DFT results

formula	symmetry	system	functional	net moment [μB/atom]
ZnMn2Zr3	P4/mmm, tetragonal	(110) surface plane, 9.0 Å thick film	WC	0.39
SnCo8	I4/mmm, tetragonal	(100) surface plane, 11.3 Å thick film	r2SCAN meta-GGA	1.63